First-principles data

PET-OMat-S (machine-learned potential) predicts that ruthenium iridium silicide (RuIrSi₄) (space group R-3m, rhombohedral) has a G_VRH of 46.93 GPa, a Hill-averaged Young's modulus of 129.2 GPa, a second-order elastic constant C11 of 241.8 GPa, a second-order elastic constant C12 of 138.7 GPa, a second-order elastic constant C13 of 136.6 GPa and a second-order elastic constant C33 of 255.3 GPa.